According to HSE06 hybrid DFT, P-site Si (Si_P) in InP (indium(III) phosphide) (charge 0, spin 1/2, about Cs symmetry, nucleus: In with 1 Si at 2.55 Å and 3 P at 2.57 Å, 2.55 Å from the atom with the most spin) (remark: sensitive to the k-mesh; rough, as it's sensitive to the k-mesh; the isotropic part lacks core polarization) has a ¹¹⁵In hyperfine A-tensor eigenvalue with the smallest absolute value of -79.7 MHz, a principal ¹¹⁵In hyperfine coupling constant of intermediate magnitude of -80.6 MHz and a largest-magnitude principal value of the ¹¹⁵In hyperfine tensor of -84.1 MHz.
At the HSE06 hybrid DFT level, the complex formed by In-site Zn and In-site Zn (Zn_In–Zn_In) in bixbyite indium sesquioxide (Ia-3, No. 206) (charge -1, spin 1/2, on the In site with 6 O at a mean 2.18 Å and the In site with 6 O at a mean 2.19 Å, about C1 symmetry, nucleus: In with 6 O at 2.13 to 2.25 Å, 2.25 Å from the atom with the most spin) (remark: this charge is never the stable one; the isotropic part lacks core polarization) shows a ¹¹⁵In hyperfine A-tensor eigenvalue with the smallest absolute value of -89.8 MHz, a principal ¹¹⁵In hyperfine coupling constant of intermediate magnitude of -91.2 MHz and a largest-magnitude principal value of the ¹¹⁵In hyperfine tensor of -93.2 MHz.
At the HSE06 hybrid DFT level, Li on Zn's site next to Mg on Zn's site in InGaZnO4 (P2/m) (Ga and Zn ordered in rows, charge +1, spin 1, about Cs symmetry, nucleus: In with 6 O at 2.15 to 2.26 Å, 3.1 Å from the atom with the most spin, mean of 2 alike) (remark: the isotropic part lacks core polarization) shows a ¹¹⁵In hyperfine A-tensor eigenvalue with the smallest absolute value of -13.6 MHz, a principal ¹¹⁵In hyperfine coupling constant of intermediate magnitude of -14.0 MHz and a largest-magnitude principal value of the ¹¹⁵In hyperfine tensor of -14.9 MHz.